Simulation summary

ordered Sn0.5Ge0.5S0.5Se1.5, 2D sheet; DFT-LDA (remark: doubtful); ionization potential (IP): 6.0 eV
(001) rock-salt zirconium(III) nitride surface, 15.9 Å film; optB88-vdW; work function Φ: 2.3 eV [measured: ZrN (Fm-3m): work function = 3.9 eV]
(111) aluminium surface, 11.5 Å film; r²SCAN; work function Φ: 4.2 eV [measured: work function = 4.24 eV ((111) face, clean surface)]
(110) Heusler TiCo2Sn surface, 4.2 Å film; DFT-LDA; net magnetization: 0.0 Bohr magnetons per atom
ordered Ta0.5Nb0.5MoS4, 2D sheet; GGA-PBEsol (remark: doubtful: it includes the strain energy of another functional's geometry); enthalpy of mixing from the two-dimensional end members NbMoS4 and TaMoS4 of the same structure type: -0.360 meV atom⁻¹
α-quartz GeO2 [P3221]; HSE06@PBE; computed E_gap: 5.3 eV [measured: band gap = 6.6 eV (hexagonal, quartz type)]
ordered Hf0.5Ti0.5S2 [#10], 2D sheet, 1 layer; optB88-vdW; ionization potential (IP): 6.4 eV
Li4C2PN3 [Amm2]; GGA-PBEsol; conduction-band effective mass: 0.71 mₑ
CaN2 [I4/mmm], (100) surface, 8.9 Å film; GGA-PBEsol; surface energy per unit area: 0.7 J/m2
Rb2In2Br3F3 [#160]; DFT-LDA; hole effective mass (harmonic mean over directions): 1.481 mₑ
(0001) Nb3Te4 surface [#176], 7.3 Å film; optB88-vdW (remark: doubtful: it includes the strain energy of another functional's geometry); surface energy per unit area: 0.9 J/m2
(010) ScTaPt2 surface [#38], 8.7 Å film; GGA-PBEsol; mean NN distance: 2.653 Å; height difference between the highest and lowest nuclei in the film: 7.513 Å; shortest interatomic contact: 2.582 Å
Ca2SbCl [P3m1], (11-20) surface, 4.6 Å film; GGA-PBEsol; mean NN distance: 2.788 Å; height difference between the highest and lowest nuclei in the film: 2.632 Å; shortest interatomic contact: 2.697 Å
(001) PdSn4 surface [#68], 12.8 Å film; r²SCAN; electronic density of states near the Fermi level (within about 0.2 eV): 0.428 states/eV per atom
(110) tantalum tetratelluride surface [#124], 9.2 Å film; GGA-PBEsol; work function Φ: 4.1 eV
Li3AuH4O4 [#8], 2D sheet, 1 layer; PBE+D3(BJ) (remark: doubtful); ionization potential (IP): 3.8 eV
ScAg2 [I4/mmm], (001) surface, 9.0 Å film; GGA-PBE; mean NN distance: 2.934 Å; height difference between the highest and lowest nuclei in the film: 7.614 Å; shortest interatomic contact: 2.917 Å
(100) SrCdSi3 surface [#107], 4.6 Å film; GGA-PBE; work function Φ: 3.9 eV
(11-20) WC-type tantalum(III) nitride surface, 5.9 Å film; PET-OMAD-S (machine-learned potential); surface energy per unit area: 3.0 J/m2
NiCuSe2S2 [P2/m]; GGA-PBEsol; formation energy: -0.2 eV/atom
Be2YNbSi2 [P-3m1], neutral Be-on-Si antisite, 24-atom cell, from the pure elements; GGA-PBEsol (remark: doubtful: it includes the strain energy of another functional's geometry); E_form: 1.2 eV
CuAu-I ordered In0.5Ga0.5As, neutral gallium on the arsenic site (Ga_As), under +1.5% of biaxial strain in the (001) plane, 32-atom cell, from the pure elements; PET-OMAD-S (machine-learned potential); E_form: 1.7 eV
ScAl2InN4 [Pmmm]; GGA-PBE; conduction-band effective mass: 0.34 mₑ
(001) magnesium metasilicate surface [#12], 11.1 Å film; PBE+D3(BJ); EA: 3.5 eV